bare TiN(100), reaction Mo(PhEt)2 → C16H19Mo* + H* (by C-H scission, on the surface's metal atoms; Mo(PhEt)2 = bis(ethylbenzene)molybdenum) at a full inhibitor layer of 3-hexyne (bound by hexyne → C6H9* + ½ H2; 2.8 per nm²), less one molecule per cell,, 1.78 nm² cell | optB88-vdW//r2SCAN+rVV10 (remark: not checked against measurements; an unconfirmed saddle) | activation energy Ea referenced to the adsorbed state 1.53 eV
diffusion of the Sc self-interstitial along the coincidence interface of Al3Sc(111) with O-terminated α-quartz SiO2(0001), 3:4 supercell match, relative rotation 30°, with the strain (1.7% and 1.7%) applied to SiO2 | RPBE (remark: the same calculation in r2SCAN missed its lab check; an idealized interface; metastable, as the host can rebuild around the defect; a path might leave an antisite behind; may depend on the cell's width; a lower structure may exist) | migration energy along [10-1] 1.44 eV | migration energy along [-12-1] 1.44 eV
a-HfO2/a-InGaZnO4 interface with a nearby oxygen vacancy, 6.7 Å into the amorphous InGaZnO4 from interface 2, total charge 0, reaction: the O vacancy + H2 → 2 H on its cations | RPBE + transition-state theory with a kT/h prefactor (remark: one path at one site in one model; may include a change elsewhere in the stack; the products have a lower arrangement; not checked against measurements) | base-10 logarithm of the reverse rate constant (s⁻¹) including zero-point energy at 125 °C 2.8 | base-10 logarithm of the reverse rate constant (s⁻¹) including zero-point energy at 400 °C 7.2
SiO2 glass of ordinary density modelled by the bond-switching method, reaction Si-O + HF → Si-F + H-O of one molecule with one Si-O bond, single 1.64 Å bond picked for low TS energy, attacked Si 4-fold coordinated by O, leaving O 2-fold coordinated by Si, bond angle at that O 129° | r2SCAN on r2SCAN+rVV10 geometries (remark: not checked against measurements; the glass is a bond-switching model) | energy of the pre-reaction complex relative to the gas-phase molecule and the bare glass -0.45 eV
the gas-phase dissociative ionization e⁻ + CFClBrI → CFClBr + I⁺ + 2 e⁻ | CCSD(T)//ωB97X-D3(BJ) | 0 K thermochemical threshold energy 12.11 eV
amorphous In-Ga-Zn oxide (In:Ga:Zn = 3:1:1), In atom (bonded to 6 O at 2.10 to 2.51 Å), defect-free, quenched sample 4 | r2SCAN with semicore states (remark: such values missed their lab check, which had only other elements; a learned potential made the glass) | quadrupole coupling constant C_Q of ¹¹⁵In 203 MHz
neutral Sc atom interacting with a neutral Se atom in vacuum, lowest-energy electronic solution found | scalar-relativistic r2SCAN | highest occupied molecular orbital energy at a separation of 2 Å -4.21 eV
amorphous Si3N4 surface with 4.3 NH2 nm⁻² and 4.3 NH nm⁻², reaction [C6H4N3]* + MoCl5 → Cl* + [C6H4N3]MoCl4 at a full inhibitor layer of benzotriazole (bound by benzotriazole + NH2* → C6H4N3* + NH3; 3.4 per nm²), less one molecule per cell,, 1.16 nm² supercell | optB88-vdW//r2SCAN+rVV10 (remark: not checked against measurements; its edge-sharing tetrahedra may be unusually reactive; one patch of a glass that a learned potential made; the slab has a lower form) | energy of the transition state with respect to the separated reactants -0.45 eV | activation energy Ea referenced to the adsorbed state 0.99 eV | ΔEr for forming the adsorbed products from the non-interacting reactants -0.98 eV | ΔE, separated reactants → separated products 0.37 eV
Ir6Sn5B2 (space group P-62m), r2SCAN structure | HSE06 | resistivity–mean free path product for transport along a, constant-λ approximation 39.5 ×10⁻¹⁶ Ω m² | c-axis ρ₀λ figure of merit in the constant-mean-free-path approximation 18.7 ×10⁻¹⁶ Ω m² | constant-mean-free-path ρλ (harmonic mean over the three principal axes) 28.8 ×10⁻¹⁶ Ω m²
initially bare Pt(110), after adsorbing 18.4 Cl per nm², removal of one surface atom as PtCl2(g), 0.87 nm² cell | r2SCAN+rVV10 (remark: not checked against measurements; a rebuilt layer, which a real surface needn't reach; an upper bound) | E_removal (easiest site found, any ligands from the surface) 3.61 eV
Σ3 (111)[1-10] symmetric tilt grain boundary in fcc Cu, 0 K tensile test along the GB normal without lateral cell relaxation, 450 eV cutoff, 12-site bicrystal with a minimum width of 2.5 Å and a boundary every 12 Å | PBEsol (remark: not checked against measurements; usually a few % past an instability) | ideal strength in tension, taken as the highest normal stress 26.0 GPa
rutile TiO2 with 2 Y for Ti and 1 O vacancy in 8 formula units, lowest arrangement found, (101) film clamped to the lattice of IrO2, space group P1, the ideal rutile cell's axes, single domain at 0 K and fixed strain | PBEsol (remark: the same calculation in r2SCAN+rVV10 missed its lab check; the rutile cell is partly reconstructed; the cell is polar, so this may be a frozen ferroelectric's response; undoped rutile TiO2 comes out much too soft) | smallest principal component of the static permittivity tensor 20.5 | middle eigenvalue of the static dielectric tensor 35.4 | max. principal static k-value 72.9
amorphous Ga-Zn oxide (Ga:Zn = 1:1), O atom (bonded to 1 Ga and 3 Zn at 1.91 to 2.19 Å), defect-free, quenched sample 2 | r2SCAN (remark: such values missed their lab check; a learned potential made the glass) | ¹⁷O quadrupolar coupling constant C_Q 4.65 MHz | ηQ 0.28
wurtzite InN, V_N, q = +3, defect density 1×10²⁰ cm⁻³, without phonon-carrier scattering, orientational average | PBEsol (partly with r2SCAN force constants) + T-matrix and Boltzmann transport (remark: the same calculation in r2SCAN missed its lab check on dopants that give free carriers; the defect's scattering is probably a little low; the host's gap nearly or wholly closes in this functional; a lower structure may have been missed; this charge state may not be the stable one) | κL reduction at 300 K 66 % | added lattice thermal resistivity Δ(1/κL) at 300 K 17 m K/kW
LaIr2B2C (space group I4/mmm), cell and coordinates from the r²SCAN meta-GGA | r2SCAN | average Fermi velocity 5.96 ×10⁵ m/s
the reaction SiHN(CH3)2* → N(CH3)2* + SiH* on Si-terminated Mo5Si3(110) | RPBE//rev-vdW-DF2 (remark: not checked against measurements) | reaction energy E_rxn, non-interacting separate adsorbates 0.06 eV